First-principles data

M06-2X predicts that La₂GeS₅ [Pbam, no. 55] (remark: doubtful) has a theoretical maximum gap around the Fermi energy of 2.016 eV and a theoretical energy gap between occupied and unoccupied states of 2.016 eV.
OFR2 gives neutral antisite Cu on the Zn sublattice (CuZn) in Pd-Cu-Zn compound PdCuZn₂ [P4/mmm, no. 123] (32-atom supercell, elemental reference states) (remark: doubtful: it includes the strain energy of another functional's geometry) an energy of formation of 0.30 eV.